| compound | symmetry | method | result |
|---|---|---|---|
| Ca4BiPO | I4mm | DFT-r2SCAN | field gradient Vzz (Bi) -1.32 ×10²¹ V/m²; field gradient's asymmetry (Bi) 0.00; quadrupole coupling size (Bi) 13.5 MHz; highest NQR line (Bi) 2.24 MHz; field gradient Vzz (P) -1.41 ×10²¹ V/m²; field gradient's asymmetry (P) 0.00 |
| Ca<sub>2</sub>Au<sub>3</sub>Ga<sub>4</sub>Ge | P-4m2, tetragonal | DFT-r2SCAN | nearest neighbours (Au–Ga) 2.49 Å; nearest neighbours (Ga–Ge) 2.62 Å; nearest neighbours (Ca–Ga) 3.27 Å |